With HSE06, we obtain for α-KHF2 (I4/mcm) a calculated min. direct gap of 9.54 eV.
Calculations on the (100) surface of Pd6Ag5Sb (Immm) with r²SCAN yield an E_vac − E_F of 4.63 eV.
With r2SCAN, against HSE06's band edges, we obtain for the point defect Ti_Sn in rutile SnO2 a donor depth below E_c of 2.49 eV and an ionisation energy of the defect's deepest level with respect to the closer band edge of 0.35 eV.
With LDA, we obtain for trigonal Ta2CTe2 (P-3m1) a bulk modulus of 71 GPa.